Computed values

We ran rev-vdW-DF2 on Nb2 Se5 Te3 W2 (P3m1) and found that its electronic DOS in a window of about ±0.4 eV centered on the Fermi energy is 0.441 states/eV per atom.